Task: estimate the HSE result for TlAlVF6 in No. 74.
Answer: calculated bandgap energy 2.65 eV

Q: What does r2SCAN+rVV10 give for Ca2CdUS6 in No. 146?
A: The formation energy from the elements is -1.59 eV atom⁻¹.

Task: estimate the r2SCAN shifted to the HSE06 gap result for Y2ScN3 in No. 71.
Answer: calculated blueshift of the absorption onset from the bandgap 0.53 eV, absorption threshold for vertical transitions at α = 10 μm⁻¹ 1.75 eV, direct absorption coefficient at 589 nm 18 per μm and ideal solar cell efficiency η (thickness L = 0.5 μm, direct absorption) 17.8 %

Task: estimate the r2SCAN+rVV10 result for Ta4MoS10 in Cm.
Answer: magnetic moment at the Mo site -0.04 μB